DFT results

Si4Ge3C in P-43m, neutral germanium-site vacancy (VGe), relative to the pure elements, supercell of 32 atoms by MACE-MPA-0 (machine-learned potential) -> defect formation enthalpy ΔH_f 1.29 eV
LiC in Immm, boron substituting for carbon (BC), -1.5% (100) epitaxial strain, dopant fraction 1/16 by GGA-PBE -> a-axis length 3.674 Å, b-axis length 4.757 Å, lattice parameter c 5.286 Å, ⟨d_NN⟩ at the dopant site 1.370 Å, change in average atomic volume 0.497 %
(1 1 0)-oriented ThGe2 surface in I4_1/amd, 7.1 Å thin film by r²SCAN -> surface energy per unit area 0.89 J/m^2
ordered MgGe0.5Si0.5N2 in Pc by PET-MAD-S 1.6+D3(BJ) (machine-learned potential) -> formation energy -1.13 eV atom⁻¹
(1 0 0)-oriented β-Sn surface, 5.9 Å thin film by GGA-PBE -> work function 3.86 eV; vs experiment: work function 4.4 eV ((100) face)
Ag3CuSn2 in Immm by PET-OMat-S (machine-learned potential) -> G_Hill 22.38 GPa, Hill Young's modulus E_H 60.78 GPa, Poisson's ratio (Hill) 0.358, longitudinal sound speed in the polycrystalline material 3.416 km s⁻¹, polycrystalline transverse sound velocity 1.608 km s⁻¹, Debye characteristic temperature from elastic data 198.6 K
VTiGe2 in Immm by GGA-PBE -> density of electronic states g(E) within roughly 0.2 eV on either side of the Fermi level 0.614 states/eV per atom, ⟨v_F⟩ 3.917 10⁵ m/s
Co3Fe in Pm-3m by GGA-PBEsol -> formation energy 0.02 eV atom⁻¹
Cs4Ga3BSe12 in P1 by SevenNet-0 (machine-learned potential) -> polycrystalline transverse sound velocity 0.745 km s⁻¹, Debye characteristic temperature from elastic data 77.07 K
OsSb2, (100)-cut slab, ≈9 Å thick, Sb → Bi substitution at the outermost Sb sites by GGA-PBEsol -> density of electronic states g(E) within roughly 0.2 eV on either side of the Fermi level 0.721 states/eV per atom
CuAgO in Cmme by MACE-MPA-0 (machine-learned potential) (remark: doubtful: the cell and its end members may not have kept one structure) -> formation energy referenced to the Pn-3m phases of Cu2O and Ag2O -18.98 meV/atom
Sn3Se5S in R3 by PET-OMAD-S+D3(BJ) (machine-learned potential) -> min. optical phonon freq. at Γ (imag. as negative) 65.38 1/cm